Computed values

crystal; symmetry; functional; result
orthorhombic Mo2Ni6Ir; Fmmm, no. 69; r²SCAN; resistivity times mean free path along worst axis 9.67 ×10⁻¹⁶ Ω m²
monoclinic Co2Sn5; C2/c, no. 15; r²SCAN; states at the Fermi level 0.51 per eV per atom
orthorhombic Bi3GaO6; Cmc2_1, no. 36; r²SCAN; "calculated least direct gap slope with log volume 2.96 eV; hydrostatic bulk modulus 52.5 GPa"
Tl2U2SnTe6; C2/m; r2SCAN+rVV10; energy of formation -0.68 eV per atom